* Cu4TlIn3Te8 (C2): DFT (PBEsol) mean distance from In to its 4 nearest neighbours 2.821 Å, mean distance from Tl to its 4 nearest neighbours 2.882 Å
* Cd2SnSe4 (No. 82), Al replacing Sn (AlSn), 1 in 5: HSE06 hybrid DFT calculated widest gap near the Fermi level 1.758 eV, calculated gap between filled and empty levels 0.000 eV
* SrMnSb2 (No. 129), Sn replacing Sb (SnSb) (8-fold site), 1 in 16: PET-OMat-S (machine-learned potential) (remark: not the ground state) substitution energy 0.38 eV
* Fe2PtNi (R-3m), (11-20) surface, 7.8 Å film: r2SCAN meta-GGA calculated band gap 0.00 eV
* InNiO3 (R3c), (11-20) surface, 7.8 Å film: r2SCAN meta-GGA surface energy 1.28 J/m²
* Ga2SSe2 (No. 44), neutral Se antisite on the S site (SeS), 45-atom cell: evGW0@PBEsol calculated widest gap near the Fermi level 2.341 eV, calculated gap between filled and empty levels 2.341 eV
* Rb2PdI6 (Fm-3m): r2SCAN meta-GGA (remark: doubtful: the gap is so narrow that the bands may be crossed or inverted) calculated band gap 0.05 eV
* CrRuIrGa(110) slab (No. 216), 4.2 Å film: r2SCAN meta-GGA (remark: not the ground state; doubtful) work function 4.59 eV
* Sr2NiO3Cl, (100)-oriented slab, about 8 Å thick, with V for the outermost Ni: DFT (PBEsol) magnetic moment 0.21 μB per atom
* NaAlP2S6 (No. 43), neutral interstitial Na (Na(i)), 40-atom cell, from the pure elements: r2SCAN meta-GGA formation energy -0.27 eV
* Cu2VSe4 (No. 111): rev-vdW-DF2 volume 23.0 Å³ per atom
* HfAgCuIn, (110) film, about 14 Å thick: HSE06 hybrid DFT density of states within about 0.2 eV of the Fermi level 0.294 states/eV per atom